Simulation summary

HSE06 run on LiZn6Al17Te32 (space group #81) finished: magnetic moment = 0.0 Bohr magnetons per atom
r2SCAN+rVV10 run on AlIrCl6 (space group #146) finished: magnetic moment = 0.0 Bohr magnetons per atom
HSE06 run on BeB2O4 (space group #9) finished: magnetic moment = 0.0 Bohr magnetons per atom
r2SCAN+rVV10 run on Hf2Pt2SnGe (space group #122) finished: magnetic moment = 0.0 Bohr magnetons per atom
r2SCAN+rVV10 run on ordered CaTe0.5Se0.5 (space group #194) finished: magnetic moment = 0.0 Bohr magnetons per atom
r2SCAN+rVV10 run on Ba3SiO (space group #15) finished: magnetic moment = 0.0 Bohr magnetons per atom
r²SCAN run on Cs3Na9(BO3)4 (space group #1) finished: magnetic moment = 0.0 Bohr magnetons per atom
r²SCAN run on Sc4TiTaC5 (space group #8) (remark: the magnetic order is undecided) finished: magnetic moment = 0.1 Bohr magnetons per atom
r²SCAN run on SmTiO2N (space group #31) (remark: 4f moments left out) finished: magnetic moment = 0.0 Bohr magnetons per atom
r²SCAN run on TbAuZnAs2 (space group #156) (remark: 4f moments left out) finished: magnetic moment = 0.0 Bohr magnetons per atom
HSE06 run on Mg3Ga3N5 (space group R3m) finished: magnetic moment = 0.0 Bohr magnetons per atom
r²SCAN run on La3Sn2 (space group #127) finished: magnetic moment = 0.2 Bohr magnetons per atom